DFT results

rhombohedral BiInTe2 (space group R-3m) was studied in r2SCAN+rVV10, where its formation energy from the elements equals -0.29 eV atom⁻¹.
Within r²SCAN, orthorhombic HfMnP (space group Pnma) is found to have a shear modulus of 119 GPa and an E-modulus of 292 GPa.
Within r²SCAN, the (100) orthorhombic PbGa2O4 surface (space group Ama2) is found to have an ionization energy of 6.53 eV.
monoclinic Tc2Si (space group P21/m) was studied in r²SCAN, where its shear modulus equals 100 GPa and its E-modulus equals 267 GPa.
Within G₀W₀@HSE06, tetragonal Ba3Fe2O6 (space group I4/mmm) is found to have a minimum spin-conserving direct band gap (HSE06+G0W0) of 3.73 eV, a spin splitting of the conduction band edge (HSE06+G0W0) of 0.00 eV, a G0W0 quasiparticle band gap with an HSE06 starting point of 3.49 eV and a splitting between majority- and minority-spin valence band edges in HSE06-based G0W0 of 0.00 eV.
monoclinic Cu3Mo2O9 (space group P21/m) was studied in r²SCAN, where its shear modulus equals 29 GPa and its E-modulus equals 74 GPa.
Within r2SCAN+rVV10, monoclinic NaAl(SO4)2 (space group C2/m) is found to have a crystal density of 2.97 g cm⁻³, a decomposition energy (negative if stable) of -8 meV per atom and a cohesive energy of 4.88 eV atom⁻¹. In experiments on it, the density is 2.85 g/cm³ (monoclinic).
AgCuZnSnSe4 (space group I-4) was studied in r²SCAN, where its crystal density equals 5.65 g cm⁻³, its decomposition energy (negative if stable) equals 13 meV per atom and its cohesive energy equals 3.14 eV atom⁻¹.
the (01-12) trigonal Cr5Ga surface (space group P-3m1) was studied in r²SCAN, where its work function Φ equals 4.64 eV.
Within r2SCAN+U, monoclinic KYMnWO6 (space group P21) is found to have a maximum on-site magnetic moment of 4.14 μB, a magnetization of 0.00 T and an energetic preference for ferromagnetism over the lowest-lying alternative ordering of -4 meV per magnetic atom.
Within r²SCAN, scheelite CeNbO4 is found to have a formation energy from the elements of -3.38 eV atom⁻¹.
orthorhombic NbV2O6 (space group Amm2) was studied in r2SCAN+U, where its compression modulus equals 195 GPa.
Fe5(PO4)4 (space group P-1) was studied in r2SCAN+U (remark: the magnetic order is undecided), where its total magnetic moment per atom equals 0.16 μB per atom.
Within r²SCAN, BaSrYNbO6 (space group F-43m) is found to have a calculated minimum direct band gap of 3.54 eV.
Within r²SCAN, the (102) surface of CuZn2GaTe4 (space group I-42m) is found to have a γ_surf of 0.36 J/m^2.
Within r²SCAN, cubic NaNi4As12 (space group Im-3) is found to have a formation energy from the elements of -0.23 eV atom⁻¹.
Within r²SCAN, delafossite CuInO2 is found to have a crystal density of 6.39 g cm⁻³, a decomposition energy (negative if stable) of 21 meV per atom and a cohesive energy of 4.32 eV atom⁻¹.
tetragonal Ag2HgSiTe4 (space group I-42m) was studied in r²SCAN, where its formation energy from the elements equals -0.14 eV atom⁻¹.
Within HSE06, monoclinic Cr2O(PO4) (space group C2/c) is found to have a calculated minimum direct band gap of 2.72 eV, a crystal density of 4.00 g cm⁻³ and a decomposition energy (negative if stable) of 21 meV per atom.
The (110) surface of Cs2SiS3 (space group C2/m) was studied in r²SCAN, where its γ_surf equals 0.19 J/m^2.
cubic NiBe4Zn (space group F-43m) was studied in the RPA on formation and cohesion (on r2SCAN's orbitals), where its RPA cohesive energy equals 3.23 eV atom⁻¹ and its formation energy E_f at the RPA level equals -0.21 eV atom⁻¹.
orthorhombic MgGa2SiN4 (space group Pmn21) was studied in r²SCAN, where its total magnetic moment per atom equals 0.00 μB per atom.
Within r2SCAN+U, tetragonal Sr3Cr2O6 (space group I4/mmm) is found to have a volume of 13.7 Å³ per atom.
Within r2SCAN+rVV10, the (001) tetragonal AgIn3Sb2Te2 surface (space group P-4m2) is found to have a γ_surf of 0.29 J/m^2.